Simulation summary

## Zn3Ga3Si2TaO14 (P321)
r²SCAN results
lowest optical phonon at the zone centre (negative if imaginary): -108.5 cm⁻¹
mean electronic relative permittivity: 3.712
long-wavelength refractive index (mean over directions): 1.927
birefringence (extraordinary less ordinary index): 0.056

## In5GaP5Sb (Pmm2)
GGA-PBEsol results
lowest optical phonon at the zone centre (negative if imaginary): 32.40 cm⁻¹
mean lattice thermal conductivity at 300 K: 11.43 W/(m K)
mean lattice thermal conductivity at 300 K with a single isotope of each element: 11.51 W/(m K)